Q: What does PET-OMat-S (machine-learned potential) give for NiAuSn$_{6}$Bi$_{2}$ (C2)?
A: The formation energy per atom is -0.06 eV/atom.

Q: What does PBE give for MnNi$_{2}$Ge$_{2}$ (Cmcm)?
A: The formation energy per atom is -0.15 eV/atom.

Task: estimate the PET-MAD-S 1.6 (machine-learned potential) result for BaIn$_{4}$ (I4/mmm).
Answer: formation energy per atom -0.53 eV/atom

Q: What does TPSS give for Sc2GeSiO7 (Cm) (remark: doubtful: it includes the strain energy of another functional's geometry)?
A: The formation energy per atom is -2.93 eV/atom.